According to B2GP-PLYP-D3(BJ)//ωB97X-D3(BJ), the gas-phase dissociative ionization e⁻ + Mg(NMe2)(OH) → Mg(NMe2) + OH⁺ + 2 e⁻ (remark: not checked against measurements) has a thermochemical reaction threshold ΔE(0 K) of 17.56 eV. According to B2GP-PLYP-D3(BJ)//ωB97X-D3(BJ), the gas-phase ion-pair formation e⁻ + YCl3(OMe2) → YCl2(OMe2)⁺ + Cl⁻ + e⁻ (remark: not checked against measurements) has a thermochemical reaction threshold ΔE(0 K) of 7.55 eV. According to PBE0-D3(BJ)//ωB97X-D3(BJ), e + GeF2I2 → F + GeFI2+ + 2e (dissociative ionization, gas phase) (remark: not checked against measurements) has a thermochemical reaction threshold ΔE(0 K) of 12.87 eV. According to B2GP-PLYP-D3(BJ)//ωB97X-D3(BJ), the gas-phase dissociative ionization e⁻ + WF2Cl4 → WFCl4⁺ + F + 2 e⁻ (remark: not checked against measurements) has a thermochemical reaction threshold ΔE(0 K) of 12.47 eV.